Computed values

orthorhombic tin(II) sulfide (Pnma), -1% uniaxial strain along [001]
functional: HSE06
calculated Eg: 1.37 eV
measured: unstrained SnS (Pnma): band gap 1.1 eV

Bi12 O20 Sn1 (I23)
functional: r2SCAN
formation enthalpy: -1.32 eV per atom

Ca1 Mn1 O8 S2 (C2/m)
functional: CHGNet 0.3.0 (machine-learned potential)
volume: 13.5 Å³ per atom

Sn2As2STe4 (P-3m1)
functional: HSE06
calculated Eg^dir: 0.509 eV
mh* (harmonic average over directions): 0.124 m0

Ag3VTe4 (P-43m)
functional: SCAN
calculated Eg: 0.66 eV

Cd2 Ge1 Se4 (I-42m), +0.8% biaxial strain in the (001) plane
functional: PBEsol
volume: 27.7 Å³ per atom

At2 Cs2 F2 Pb1 (I4/mmm), at 1.5 GPa
functional: PBEsol
remark: without LO-TO splitting
ω_max(Γ): 153 cm⁻¹

As1 Ca1 Cl1 Mg1 (R-3m)
functional: HLE16
calculated Eg: 2.61 eV

AgSb3 (P4/mmm)
functional: WC
density of states N(E) averaged over approximately EF ± 0.2 eV: 0.470 states/eV per atom
avg. Fermi velocity vF: 9.436 10⁵ m/s

RbInBr3 (Imm2)
functional: PBEsol
Voigt–Reuss–Hill shear modulus: 2.94 GPa
VRH-averaged elastic modulus E: 7.58 GPa
max. Γ phonon freq. (computed cell): 226.7 cm⁻¹
ν_VRH: 0.291
isotropic aggregate VP: 1.658 km/s
transverse elastic wave velocity in the polycrystal: 0.900 km/s

Lu2C3N6 (R-3c), on the lattice of Sc2C3N6
functional: PBEsol
lowest zone-centre optic mode frequency (negative when imaginary): -41.30 cm⁻¹

Ag1 Au5 Pt2 (I4/mmm), -1% uniaxial strain along [110]
functional: r2SCAN
volume: 16.8 Å³ per atom